At the hybrid DFT (HSE06) level, KCuMoO4(OH) [Pnma] shows a calculated band gap of 3.96 eV.
At the G0W0 with spin-orbit coupling level, SbO2 [P-6m2] shows a calculated band gap of 3.06 eV. Measurements on SbO2 (phase not stated) find an optical gap of 2.95 eV (UV spectroscopy).
According to r2SCANh, GaTiSbO6 [P42nm] has a calculated band gap of 3.12 eV.
According to DFT (r2SCAN), Ni2Pd6Te [Immm] has a calculated band gap of 0.00 eV.
According to hybrid DFT (HSE06), SrMo6Se6 [P-3] has a calculated band gap of 0.34 eV.
At the HSE06+D3 level, RuO3 [P2_1/c] shows a calculated band gap of 0.12 eV.
According to DFT (r2SCAN), ScGe3N5 [Pnma] has a calculated band gap of 2.53 eV.
According to r2SCAN+U, BaYGaO4 [Pnma] (non-spin-polarized) has a calculated band gap of 3.74 eV.
According to r2SCANh, tetragonal FeV2O4 has a calculated band gap of 1.17 eV.
At the hybrid DFT (HSE06) level, Li3Sr2CaBi3 [P6_3/mcm] shows a calculated band gap of 1.01 eV.
According to r2SCAN+U, RuV2O5 [P-1] has a calculated band gap of 0.14 eV.
At the r2SCAN+rVV10 level, Ti2AsF [I4/mmm] shows a calculated band gap of 0.00 eV.
According to DFT (r2SCAN), Ba3O2(O2) [Cmcm] has a calculated band gap of 2.23 eV.
According to hybrid DFT (HSE06), ZnSiP2 [P-4m2] has a calculated band gap of 1.46 eV. Experimentally, ZnSiP2 (I-42d) has a band gap of 2.13 eV (77 K, pseudodirect or indirect, weak, E perpendicular to c, possibly defect-related, absorption).
According to hybrid DFT (HSE06), Sr3Ca3Al4Te2O18 [P321] has a calculated band gap of 3.79 eV.
According to hybrid DFT (HSE06), Ta2WO8 [Cm] has a calculated band gap of 3.04 eV.